## ordered Al0.5In0.5N [P-4m2]
LDA results
volume: 13 A^3/atom

## In3NAsSb [P3m1], +0.5% uniaxial strain along [1-100]
r²SCAN results
calculated band gap: 0.0 eV

## LaCu [R-3m], on the lattice of SrCu
HSE results
remark: doubtful
Fermi-surface average of vF: 2.886 10⁵ m/s

## Ba2OsBiO6 [R-3], at 1.5 GPa
GGA-PBEsol results
remark: not the ground state; without LO-TO splitting
highest Γ-point phonon frequency: 726 cm-1

## LiIrTe2 [P-3m1]
r²SCAN results
remark: doubtful
static dielectric constant κ: 22

## InB5Sb6 [P3m1]
EV93 results
density of states within about 0.4 eV of the Fermi energy: 0.227 states/eV per atom

## Ca2Al2Se5 [P-3m1], +1.5% biaxial strain in the (0001) plane
MACE-MPA-0+D3(BJ) (machine-learned potential) results
volume: 26 A^3/atom

## Hf2GaN [R3m], at 2.5 GPa
GGA-PBEsol results
intrinsic resistivity at 300 K: 21 μΩ-cm

## HfPt2Si2 [I4/mmm]
MACE-MPA-0 (machine-learned potential) results
formation energy from the elements: -0.8 eV per atom

## La4O [Pm-3m]
HSE results
density of states within about 0.4 eV of the Fermi energy: 0.927 states/eV per atom

## GaAsO4 [I-4]
r²SCAN results
electron band mass: 0.50 mₑ

## HfPt2Te6 [R-3]
rev-vdW-DF2 results
calculated band gap: 0.0 eV

## ordered In0.75Al0.25As [P3m1], +1.5% biaxial strain in the (0001) plane, other dimensions held
GGA-PBEsol results
elastic strain energy: 5.030 meV per atom
avg. in-plane stress (+ = tension): 1.943 GPa

## NbWAu2 [Pmmm], on the lattice of NbWIr2
r²SCAN results
density of states within about 0.2 eV of the Fermi energy: 0.858 states/eV per atom
Fermi-surface average of vF: 3.970 10⁵ m/s
ρ0λ averaged over transport directions: 7.176 10⁻¹⁶ Ω m²

## Sc2ZrPdPt2 [C2/c], -1% biaxial strain in the (001) plane
HSE results
volume: 19 A^3/atom

## BeZnGe2As4 [I-4], -1% uniaxial strain along [110]
r²SCAN results
remark: without LO-TO splitting
highest Γ-point phonon frequency: 514 cm-1

## LiBiSSe [R3m]
PBEsol on HSE06 bands with spin–orbit coupling results
spherically averaged electron mobility μn (300 K): 106.7 cm2/V·s
mobility of electrons within the basal plane at T = 300 K: 137.2 cm2/V·s
mobility of electrons parallel to the c axis at T = 300 K: 45.54 cm2/V·s
hole mobility μh at 300 K (averaged over directions): 26.66 cm2/V·s
hole mobility within the (001) plane at 300 K: 23.20 cm2/V·s
hole mobility along the c axis at 300 K: 33.57 cm2/V·s

## ordered Ta0.5Nb0.5Co2Al3 [I4/mmm], on the lattice of TaNbRh4Al6
r²SCAN results
net spin moment: 0.2 μB/atom

## TaTiMoRh [P4mm]
vdW-DF3-opt2 results
volume: 16 A^3/atom

## Cd2Zn4SeS5 [P1], +2% uniaxial strain along [001]
GGA-PBEsol results
lowest q = 0 optical phonon frequency ν_opt (minus sign if imaginary): 50.56 cm-1
mean high-frequency relative permittivity: 6.459
static refractive index n(0) averaged over directions: 2.542

## GaAl3As2PSb [Pm], +1% biaxial strain in the (001) plane
M11 results
calculated band gap: 5.0 eV

## Ti3Si4 [I4/mmm]
WC results
calculated band gap: 0.0 eV

## Mg2Cd2STe3 [Cm], at 1 GPa
r²SCAN results
remark: without LO-TO splitting
highest Γ-point phonon frequency: 299 cm-1

## Zr2NiGe [P21/m]
GGA-PBEsol results
density of states within about 0.2 eV of the Fermi energy: 0.962 states/eV per atom
GH: 61.47 GPa
Hill-averaged Young's modulus: 161.4 GPa
νH: 0.313
longitudinal sound speed in the polycrystalline material: 5.500 km s⁻¹
transverse acoustic velocity vT in polycrystalline form: 2.869 km s⁻¹